| Formula | Symmetry | Case | Functional | Result |
|---|---|---|---|---|
| Pt3Cd | Pm-3m | -0.8% biaxial strain in the (001) plane | r2SCAN meta-GGA | lowest optical-branch frequency at the BZ center (negative for an imaginary mode) 110.6 cm⁻¹ |
| Y2ScInN4 | P4/mmm | -1% biaxial strain in the (001) plane | PET-MAD-S 1.6 (machine-learned potential) | lowest optical-branch frequency at the BZ center (negative for an imaginary mode) -119.8 cm⁻¹ |
| LiCd2AlSe4 | I-4 | at 8 GPa | DFT (PBEsol) | lowest optical-branch frequency at the BZ center (negative for an imaginary mode) 21.80 cm⁻¹; average high-frequency dielectric constant 6.294; orientationally averaged refractive index in the long-wavelength limit 2.509; birefringence (n_e − n_o) -0.044 |
| Cu6InSn | P-6m2 | - | DFT (PBEsol) | lowest optical-branch frequency at the BZ center (negative for an imaginary mode) 83.77 cm⁻¹; e-ph resistivity at room temperature (I ∥ ab) 7.188 micro-ohm cm; phonon-induced electrical resistivity in the c direction at room temperature 5.865 micro-ohm cm; electron-phonon coupling parameter 0.315; electronic MFP λ_e (T = 300 K) 13.74 nm |